First-principles data

When SrRhBi2 (P4/nmm) is calculated with r²SCAN+rVV10, the states at the Fermi level per eV per atom of its element (Sr 4d) is 0.33, the states at the Fermi level per eV per atom of its element (Rh 4d) is 0.60, the states at the Fermi level per eV per atom of its element (Bi 6s) is 0.018 and the states at the Fermi level per eV per atom of its element (Bi 6p) is 0.39.

We ran r2SCAN on the Hf-Zn-In compound Hf2Zn2In (P4/mbm, No. 127) and found that its states at the Fermi level per eV per atom of its element (Hf 5d) is 0.84, its states at the Fermi level per eV per atom of its element (Zn 3d) is 0.017, its states at the Fermi level per eV per atom of its element (In 5s) is 0.041 and its states at the Fermi level per eV per atom of its element (In 5p) is 0.15.

When the Fe-Pd-Zn-Ga compound FePd4ZnGa2 (P4/mmm, No. 123) is calculated with r2SCAN, the states at the Fermi level per eV per atom of its element (Fe 3d) is 0.83, the states at the Fermi level per eV per atom of its element (Pd 4d) is 0.26, the states at the Fermi level per eV per atom of its element (Zn 3d) is 0.007, the states at the Fermi level per eV per atom of its element (Ga 4s) is 0.048 and the states at the Fermi level per eV per atom of its element (Ga 4p) is 0.44.

When the Ca-Cu-Zn-Ga compound Ca2Cu4Zn3Ga (P-4m2, No. 115) is calculated with r2SCAN, the states at the Fermi level per eV per atom of its element (Ca 3d) is 0.50, the states at the Fermi level per eV per atom of its element (Cu 3d) is 0.087, the states at the Fermi level per eV per atom of its element (Zn 3d) is 0.008, the states at the Fermi level per eV per atom of its element (Ga 4s) is 0.040 and the states at the Fermi level per eV per atom of its element (Ga 4p) is 0.75.

We ran r2SCAN on CaAg2Ga (Pnma) and found that its states at the Fermi level per eV per atom of its element (Ca 3d) is 0.30, its states at the Fermi level per eV per atom of its element (Ag 4d) is 0.047, its states at the Fermi level per eV per atom of its element (Ga 4s) is 0.024 and its states at the Fermi level per eV per atom of its element (Ga 4p) is 0.57.

When the Pd-Au-In compound Pd15AuIn4 (P4/mmm, No. 123) is calculated with r2SCAN, the states at the Fermi level per eV per atom of its element (Pd 4d) is 0.75, the states at the Fermi level per eV per atom of its element (Au 5d) is 0.12, the states at the Fermi level per eV per atom of its element (In 5s) is 0.14 and the states at the Fermi level per eV per atom of its element (In 5p) is 0.13.

We ran r2SCAN on Sr2IrSi2 (C2/m) and found that its states at the Fermi level per eV per atom of its element (Sr 4d) is 0.32, its states at the Fermi level per eV per atom of its element (Ir 5d) is 0.33 and its states at the Fermi level per eV per atom of its element (Si 3p) is 0.27.

When the Sr-Mg-Zn-Al compound Sr2Mg4Zn3Al (P-4m2, No. 115) is calculated with r2SCAN, the states at the Fermi level per eV per atom of its element (Sr 4d) is 1.01, the states at the Fermi level per eV per atom of its element (Zn 3d) is 0.006 and the states at the Fermi level per eV per atom of its element (Al 3p) is 0.69.

When the Y-Pt-Ag compound Y6Pt5Ag (Immm, No. 71) is calculated with r2SCAN, the states at the Fermi level per eV per atom of its element (Y 4d) is 0.63, the states at the Fermi level per eV per atom of its element (Pt 5d) is 0.22 and the states at the Fermi level per eV per atom of its element (Ag 4d) is 0.068.

When strontium copper ruthenium oxide (Sr4CuRu3O12) (I4/mmm, No. 139) is calculated with r²SCAN+U, the states at the Fermi level per eV per atom of its element (Sr 4d) is 0.006, the states at the Fermi level per eV per atom of its element (Cu 3d) is 0.004, the states at the Fermi level per eV per atom of its element (Ru 4d) is 0.23 and the states at the Fermi level per eV per atom of its element (O 2p) is 0.034.

When V6GaSn (Pm-3) is calculated with r2SCAN, the states at the Fermi level per eV per atom of its element (V 3d) is 0.93, the states at the Fermi level per eV per atom of its element (Ga 4s) is 0.020, the states at the Fermi level per eV per atom of its element (Ga 4p) is 0.27, the states at the Fermi level per eV per atom of its element (Sn 5s) is 0.022 and the states at the Fermi level per eV per atom of its element (Sn 5p) is 0.18.

We ran r2SCAN on the Mg-Mn-Pt compound Mg2MnPt9 (P4/mmm, No. 123) and found that its states at the Fermi level per eV per atom of its element (Mn 3d) is 0.26 and its states at the Fermi level per eV per atom of its element (Pt 5d) is 0.84.

When manganese germanide (Mn2Ge) (P-62m, No. 189) is calculated with r2SCAN, the states at the Fermi level per eV per atom of its element (Mn 3d) is 0.53, the states at the Fermi level per eV per atom of its element (Ge 4s) is 0.023 and the states at the Fermi level per eV per atom of its element (Ge 4p) is 0.12.

When niobium tungsten boride (Nb3W2B6) (Cmmm, No. 65) is calculated with r2SCAN, the states at the Fermi level per eV per atom of its element (Nb 4d) is 0.65, the states at the Fermi level per eV per atom of its element (W 5d) is 0.59 and the states at the Fermi level per eV per atom of its element (B 2p) is 0.090.

When the Ba-Pd-In compound Ba3Pd2In3 (Cmcm, No. 63) is calculated with r2SCAN, the states at the Fermi level per eV per atom of its element (Ba 5d) is 0.60, the states at the Fermi level per eV per atom of its element (Pd 4d) is 0.21, the states at the Fermi level per eV per atom of its element (In 5s) is 0.047 and the states at the Fermi level per eV per atom of its element (In 5p) is 0.86.

We ran r2SCAN on the Co-Ni-Pt compound Co2Ni4Pt3 (C2/m, No. 12) and found that its states at the Fermi level per eV per atom of its element (Co 3d) is 0.99, its states at the Fermi level per eV per atom of its element (Ni 3d) is 0.80 and its states at the Fermi level per eV per atom of its element (Pt 5d) is 0.41.

When the Cr-Fe-Al compound CrFe5Al6 (Cmmm, No. 65) is calculated with r2SCAN, the states at the Fermi level per eV per atom of its element (Cr 3d) is 1.04, the states at the Fermi level per eV per atom of its element (Fe 3d) is 0.68 and the states at the Fermi level per eV per atom of its element (Al 3p) is 0.18.

We ran r2SCAN on Zr4MoAl3 (P4/mmm) and found that its states at the Fermi level per eV per atom of its element (Zr 4d) is 0.70, its states at the Fermi level per eV per atom of its element (Mo 4d) is 0.63 and its states at the Fermi level per eV per atom of its element (Al 3p) is 0.23.

We ran r2SCAN on the Ba-Ir-Cu-Sn compound Ba2Ir3CuSn4 (P-4m2, No. 115) and found that its states at the Fermi level per eV per atom of its element (Ba 5d) is 0.57, its states at the Fermi level per eV per atom of its element (Ir 5d) is 0.80, its states at the Fermi level per eV per atom of its element (Cu 3d) is 0.13, its states at the Fermi level per eV per atom of its element (Sn 5s) is 0.059 and its states at the Fermi level per eV per atom of its element (Sn 5p) is 0.53.

We ran r2SCAN on the Ti-Zn compound TiZn3 (Pmmn, No. 59) and found that its states at the Fermi level per eV per atom of its element (Ti 3d) is 1.70 and its states at the Fermi level per eV per atom of its element (Zn 3d) is 0.016.

When RbHg3F9 (P6/mmm) is calculated with r2SCAN, the states at the Fermi level per eV per atom of its element (Hg 5d) is 0.47 and the states at the Fermi level per eV per atom of its element (F 2p) is 0.28.

When ordered Sn3PSe1.5S0.5 (C2/m, No. 12) is calculated with r²SCAN+rVV10, the states at the Fermi level per eV per atom of its element (Sn 5s) is 0.18, the states at the Fermi level per eV per atom of its element (Sn 5p) is 0.18, the states at the Fermi level per eV per atom of its element (P 3p) is 0.40, the states at the Fermi level per eV per atom of its element (Se 4p) is 0.32 and the states at the Fermi level per eV per atom of its element (S 3p) is 0.17.

We ran r2SCAN on MgRhP (Pnma) and found that its states at the Fermi level per eV per atom of its element (Rh 4d) is 0.55 and its states at the Fermi level per eV per atom of its element (P 3p) is 0.42.

When La3Cu2Ga9 (Immm) is calculated with r2SCAN, the states at the Fermi level per eV per atom of its element (La 5d) is 0.82, the states at the Fermi level per eV per atom of its element (La 4f) is 0.089, the states at the Fermi level per eV per atom of its element (Cu 3d) is 0.13, the states at the Fermi level per eV per atom of its element (Ga 4s) is 0.062 and the states at the Fermi level per eV per atom of its element (Ga 4p) is 0.23.

We ran r2SCAN on the La-Y-In compound La3YIn2 (Pmc21, No. 26) and found that its states at the Fermi level per eV per atom of its element (La 5d) is 0.95, its states at the Fermi level per eV per atom of its element (La 4f) is 0.11, its states at the Fermi level per eV per atom of its element (Y 4d) is 1.01, its states at the Fermi level per eV per atom of its element (In 5s) is 0.024 and its states at the Fermi level per eV per atom of its element (In 5p) is 0.42.

When yttrium iridium germanide (Y2IrGe2) (C2/m, No. 12) is calculated with r2SCAN, the states at the Fermi level per eV per atom of its element (Y 4d) is 0.47, the states at the Fermi level per eV per atom of its element (Ir 5d) is 0.39, the states at the Fermi level per eV per atom of its element (Ge 4s) is 0.014 and the states at the Fermi level per eV per atom of its element (Ge 4p) is 0.22.

We ran r2SCAN on the Sc-Mg-Cu compound Sc2Mg3Cu4 (P-3m1, No. 164) and found that its states at the Fermi level per eV per atom of its element (Sc 3d) is 1.25 and its states at the Fermi level per eV per atom of its element (Cu 3d) is 0.10.

When the Mo-Cr compound Mo13Cr3 (Amm2, No. 38) is calculated with r2SCAN, the states at the Fermi level per eV per atom of its element (Mo 4d) is 0.31 and the states at the Fermi level per eV per atom of its element (Cr 3d) is 0.46.

We ran r2SCAN on RhPd14Ga (Amm2) and found that its states at the Fermi level per eV per atom of its element (Rh 4d) is 1.46, its states at the Fermi level per eV per atom of its element (Pd 4d) is 1.12, its states at the Fermi level per eV per atom of its element (Ga 4s) is 0.12 and its states at the Fermi level per eV per atom of its element (Ga 4p) is 0.17.

We ran r2SCAN on the Y-Cu-Al compound YCu4Al (Cmmm, No. 65) and found that its states at the Fermi level per eV per atom of its element (Y 4d) is 0.88, its states at the Fermi level per eV per atom of its element (Cu 3d) is 0.12 and its states at the Fermi level per eV per atom of its element (Al 3p) is 0.61.

We ran r2SCAN on the Ca-Pt-Ga compound CaPt2Ga2 (I4/mmm, No. 139) and found that its states at the Fermi level per eV per atom of its element (Ca 3d) is 0.30, its states at the Fermi level per eV per atom of its element (Pt 5d) is 0.21, its states at the Fermi level per eV per atom of its element (Ga 4s) is 0.040 and its states at the Fermi level per eV per atom of its element (Ga 4p) is 0.33.

We ran r2SCAN on the Ba-Pd-Ag compound Ba3Pd2Ag3 (Cmcm, No. 63) and found that its states at the Fermi level per eV per atom of its element (Ba 5d) is 0.42, its states at the Fermi level per eV per atom of its element (Pd 4d) is 0.10 and its states at the Fermi level per eV per atom of its element (Ag 4d) is 0.028.